Calculated properties

Formula & Case & Theory & Remark & Result \\
\hline
(101)-oriented α-cristobalite SiO2 with 4.9 single surface silanol groups per square nanometer & etch step (*O)SiF3 + H2(g) → *OH + SiHF3(g) (H2 breaking the last Si-O back bond; once the site has reacted with 2 HF), 1.63 nm² cell & transition-state theory on r2SCAN+rVV10 & this method missed its lab check on barriers & log base 10 of the number of barrier crossings per second per open site from the gas at 25 °C and 1 Torr -35.5; log base 10 of the number of barrier crossings per second per open site from the gas at 250 °C and 1 Torr -19.3; log base 10 of the number of barrier crossings per second per open site from the gas at 600 °C and 1 Torr -10.8 \\
silicon (100) surface in the 2×1 reconstruction with one hydrogen atom at each end of every dimer & etch step (*Si)2(*SiH)Si(OCH3) + HF(g) → (*Si)2SiF(OCH3) + *SiH2 (HF breaking the Si-Si dimer bond), 1.18 nm² cell & transition-state theory on RPBE//r2SCAN+rVV10 & r2SCAN+rVV10 missed its lab check on barriers & log base 10 of the number of barrier crossings per second per open site from the gas at 25 °C and 1 Torr -19.6; log base 10 of the number of barrier crossings per second per open site from the gas at 250 °C and 1 Torr -9.9; log base 10 of the number of barrier crossings per second per open site from the gas at 600 °C and 1 Torr -4.6; common logarithm of the rate coefficient in s⁻¹ for crossing the barrier from the adsorbed state at 25 °C -12.3 \\